Simulation summary

Q: What does r2SCAN meta-GGA give for SnSi3 (P-4m2) (+2.25% uniaxial strain along [110])?
A: The volume is 23.7 Å³/atom.

Q: What does TPSS give for SnWO5 (Cc)?
A: The computed band gap is 1.63 eV.

Q: What does r2SCAN meta-GGA give for cubic LuGa3 (#221)?
A: The bulk modulus is 79 GPa.

Q: What does PET-OMAD-S (machine-learned potential) give for BaCaW2O8 (I-4) (-1% biaxial strain in the (001) plane)?
A: The energy relative to the unstrained cell is 1.201 meV/atom and the mean in-plane stress, positive in tension is -1.332 GPa.

Q: What does DFT (PBEsol) give for tetragonal ordered Ba0.5Sr0.5HfO3 (#123) (remark: doubtful)?
A: The hole mass (harmonic mean over directions) is 1.187 m_e.

Q: What does DFT (PBEsol) give for cubic YPt3B (#221) (using the YRh3B cell parameters)?
A: The density of states within about 0.2 eV of the Fermi level is 0.564 states/eV per atom.

Task: estimate the DFT (PBEsol) result for beta-quartz silica (remark: doubtful).
Answer: hole mass (harmonic mean over directions) 2.768 m_e

Q: What does AM05 give for tetragonal Ba2ScNbO6 (#123) (remark: doubtful: it includes the strain energy of another functional's geometry)?
A: The formation energy is -3.05 eV/atom.